Calculated properties

crystal & case & theory & remark & result \\
\hline
a-MoO₃ with 4.1 OH/nm² (Mo native oxide model) & reaction [C4H9O3P]H* + Hf(NMe2)4 → [C4H9O3P]Hf(NMe2)3* + HNMe2 (Hf(NMe2)4 = tetrakis(dimethylamido)hafnium) at a full inhibitor layer of butylphosphonic acid (bound by BuPO3H2 + OH* → PC4H10O3* + H2O; 3.4 per nm²), slab cell with a surface area of 1.46 nm² & HSE06-D3(BJ)//r²SCAN+rVV10 & not checked against measurements; a chelated product may be lower; its electronic state is in doubt; may be too low, as electrons probably enter the slab's coarsely sampled conduction band; one patch of a glass that a learned potential made & adsorbed-product state energy with respect to the isolated reactants -2.52 eV; reaction energy from the separated reactants to the separated products -1.89 eV \\
bare W(110) & reaction [C4H9S]* + Ta(NtBu)(NMe2)3 → NMe2* + [C4H9S]Ta(NtBu)(NMe2)2 (Ta(NtBu)(NMe2)3 = (tert-butylimido)tris(dimethylamido)tantalum) at a full inhibitor layer of butanethiol (bound by BuSH → C4H9S* + ½ H2; 6.1 per nm²), less one molecule per cell,, 1.48 nm² cell, gas at 10 Pa & transition-state theory on r²SCAN+rVV10 & not checked against measurements; from a constrained structure, not a true saddle; the reference layer relaxed to a lower form; with estimated vibrations & log10 of the frequency factor for reaction of the adsorbed molecule in s⁻¹ at 250 °C 9.1; log10 of the rate constant from the adsorbed state in s⁻¹ at 250 °C -45.7 \\
amorphous TiO2 with 4.1 OH per nm², carrying the product of O-H* + MoO2(acac)2 → O-MoO2(acac)* + Hacac & H2 adsorbed, 1.46 nm² cell & r²SCAN+rVV10 & one patch of a glass that a learned potential made; the precursor's own reaction is doubtful & adsorption-induced dipole moment per cell, positive if its positive end points away from the surface 0.03 e Å; adsorption-energy ZPE correction 0.08 eV; entropy change on adsorption (harmonic approximation, 250 °C, 1 bar) -88 J/(mol K) \\
hydrogen-terminated silicon (110) surface with one H atom on each topmost Si & reaction Si-H* + HfCl4 → Si-Cl* + HfHCl3, slab cell with a surface area of 1.25 nm² & r²SCAN+rVV10 & this method missed its lab check on barriers & energy barrier with respect to the adsorbed state 1.38 eV; TS energy relative to separated reactants 1.01 eV \\
bare TiC(100) & reaction Ru(tmm)(CO)3 → Ru(tmm)(CO)2* + CO* (Ru(tmm)(CO)3 = tricarbonyl(trimethylenemethane)ruthenium) at a full inhibitor layer of butanethiol (bound by BuSH → C4H9S* + H*; 2.5 per nm²), 1.21 nm² cell & optB88-vdW//r²SCAN+rVV10 & not checked against measurements; an unconfirmed saddle & TS energy relative to separated reactants -0.06 eV; energy barrier with respect to the adsorbed state 0.75 eV; ΔE_TS = E_TS(with inhibitor) − E_TS(without inhibitor), best site on each surface 0.40 eV \\
pristine Cu(111) & triisobutylaluminium adsorbed on a full inhibitor layer of aniline (bound by aniline → C6H6N* + ½ H2; 5.4 per nm²), 1.48 nm² slab cell, gas phase at 10 Pa & transition-state theory on rev-vdW-DF2//r²SCAN+rVV10 & not checked against measurements; with estimated vibrations & lg θ_eq for molecular adsorption at 250 °C, with no reactions considered -10.3 \\
F-terminated amorphous HfO₂ (6.7 F nm⁻²) & MoCl5 adsorbed on a full inhibitor layer of (dimethylamino)trimethylsilane (bound by SiMe3(NMe2) + F* → C2H6N* + SiC3H9F; 2.5 per nm²), 1.19 nm² slab cell, gas phase at 10 Pa & transition-state theory on optB88-vdW//r²SCAN+rVV10 & not checked against measurements; one patch of a glass that a learned potential made; the slab has a lower form; with estimated vibrations & lg θ_eq for molecular adsorption at 400 °C, with no reactions considered -5.5 \\
amorphous SiO₂ with 4.1 OH per 100 Å² of surface & reaction O-[C5H10F3Si]* + MoO2Cl2 → O-MoOCl2(O[C5H10F3Si])* at a full inhibitor layer of (dimethylamino)dimethyl(3,3,3-trifluoropropyl)silane (bound by SiMe2(C2H4CF3)(NMe2) + H* → SiC5H10F3* + C2H7N; 2.1 per nm²), less one molecule per cell,, slab cell with a surface area of 1.45 nm² & HSE06-D3(BJ)//r²SCAN+rVV10 & not checked against measurements; one patch of a glass that a learned potential made; the slab has a lower form & TS energy relative to separated reactants 0.85 eV; energy barrier with respect to the adsorbed state 1.72 eV; adsorbed-product state energy with respect to the isolated reactants -0.68 eV \\